compound, case, theory, remark, result
regular Si–Si bond with 2 extra F near the interface of SiO₂ on Si₀.₅Ge₀.₅(001) strained to the silicon lattice, 1.6 Å from interface 1 on the Si₀.₅Ge₀.₅ side, HSE06, one site in one model; its depth differs with its charge; not checked against measurements, "energy released on binding 2 free F atoms at constant charge 0 9.26 eV; energy released on binding 2 free F atoms, EF = E_VBM of Si₀.₅Ge₀.₅ 9.26 eV; binding energy w.r.t. 2 gas-phase F atoms (positive when bound), mid-gap Fermi level of Si₀.₅Ge₀.₅ 9.26 eV; binding energy relative to 2 free F atoms (positive if bound), Fermi level at the CBM of Si₀.₅Ge₀.₅ 9.26 eV"
oxygen vacancy with 2 incorporated fluorine atoms near the interface of amorphous HfO₂ on amorphous In₂O₃, 2.0 Å into the a-HfO₂ from interface 1, r2SCAN, one site in one model; a lower state of another sort isn't counted; a lower structure may be missing; its depth differs with its charge; not checked against measurements, "binding energy of 2 F relative to free atoms (positive = bound), with the Fermi level at midgap of amorphous In₂O₃ 7.62 eV; −ΔE for the capture of 2 free F atoms, EF at the CBM of a-In₂O₃ 8.74 eV"
oxygen vacancy with 2 incorporated fluorine atoms near the interface of amorphous ZrO₂ on amorphous SiO₂, 0.3 Å into the a-ZrO₂ from interface 1, r2SCAN, one site in one model; not checked against measurements, "energy released on binding 2 free F atoms at constant charge 0 11.46 eV; −ΔE for the capture of 2 free F atoms, EF at the CBM of a-ZrO₂ 11.46 eV"